Simulation summary

Compound & Symmetry & Method & Remark & Magnetic moment per atom [μ_B/atom] \\
\hline
BiSbTe3 & R3m & rev-vdW-DF2 & - & 0.00 \\
(ClO$_{2}$F)$_{2}$(Cl$_{2}$)(ClF$_{3}$)$_{2}$ & P$\bar{1}$ & r²SCAN+rVV10 & - & 0.00 \\
monoclinic Nb6C5 & C2/m & PBE & - & 0.00 \\
Pb$_{2}$MgF$_{6}$ & P$\bar{3}$ & r²SCAN+rVV10 & - & 0.00 \\
Li2NiFe3F12 & P2 & HSE06 & - & 0.67 \\
AgSb$_{2}$F$_{12}$ & P$\bar{1}$ & r²SCAN+rVV10 & the magnetic order is undecided & 0.00 \\
Cs$_{2}$Ni(CO$_{3}$)$_{2}$ & C2/m & PBE & - & 0.00 \\
Ni$_{3}$Be$_{4}$ & R$\bar{3}$ & r2SCAN & - & 0.00 \\
β-NaCaAlF$_{6}$ & - & r²SCAN0 & - & 0.00 \\
LiPt$_{2}$P & Fm$\bar{3}$m & r2SCAN & - & 0.00 \\
Rh$_{2}$Pt$_{6}$B & Fm$\bar{3}$m & PBE & - & 0.00 \\
Zr$_{7}$Ni$_{2}$Te$_{2}$ & Imm2 & r2SCAN & - & 0.00 \\